## hexagonal sodium sulfide (Na2S) in #194, pressure: 4 GPa
PBEsol+D3(BJ) results
harmonic average of the effective mass of holes over crystal directions: 0.535 m_0

## CuPt-type In0.5Ga0.5P, +2% biaxial strain parallel to (0001), zero out-of-plane strain
HSE06@PBE results
theoretical lowest direct bandgap: 0.986 eV
observed: unstrained In0.5Ga0.5P (R3m): band gap = 1.8 eV (spontaneously ordered sample, approximate value)

## InGaAlSb3 in P3m1, +1.2% uniaxial strain along [11-20]
GGA-PBEsol results
mean ε_trans: -0.359 %

## Co3Cu2 in P-3m1, +3.6% uniaxial strain along [0001]
r²SCAN results
net magnetic moment μ: 1.04 μ_B/atom

## cubic Mn4Zn3BaO12 in #204
PBE+U results
formation energy per atom: -1.86 eV per atom

## rhombohedral AlInO3 in #161
GW (G0W0@PBEsol) results
theoretical lowest direct bandgap: 3.848 eV

## Sb2Te3 in R-3m, -2% biaxial strain in the (0001) plane
PBE+D3(BJ) results
lattice strain Δd/d0 of the (0001) planes: 2.169 %

## W2S3Se, sheet, -1% biaxial strain in its plane
GFN1-xTB (tight binding) results
theoretical lowest direct bandgap: 2.313 eV